{"compound": "Mg4STe3", "space_group": "Cm", "system": "+2% biaxial strain in the (001) plane", "method": "PBEsol+D3(BJ)", "energy relative to the unstrained cell [meV/atom]": 2.942, "mean in-plane stress, positive in tension [GPa]": 0.804}
{"compound": "monoclinic thallium tin magnesium telluride Tl2SnMg2Te4", "space_group": "C2/m", "method": "PET-OMat-S (machine-learned potential)", "formation energy [eV per atom]": -0.54}
{"compound": "orthorhombic gallium tantalate", "space_group": "Cmmm", "system": "+2% [100] uniaxial strain", "method": "DFT (PBEsol)", "lowest optical phonon at the zone centre (negative if imaginary) [cm⁻¹]": 112.2, "mean lattice thermal conductivity at 300 K [W/(m K)]": 15.83, "mean lattice thermal conductivity at 300 K with a single isotope of each element [W/(m K)]": 15.87}
{"compound": "α-rhombohedral boron", "system": "+2.25% [11-20] uniaxial strain", "observed": "unstrained B (α, R-3m): density = 2.46 g/cm³ (298 K); unstrained B (α-rhombohedral, R-3m): a = 4.908, c = 12.567 Å (hexagonal axes)", "method": "r2SCAN meta-GGA", "lattice constant a [Å]": 4.903, "lattice constant c [Å]": 12.50, "density [g/cm³]": 2.448, "mean distance to the nearest neighbour [Å]": 1.722, "shortest distance from B to its first shell of neighbours [Å]": 1.668, "longest distance from B to its first shell of neighbours [Å]": 2.108}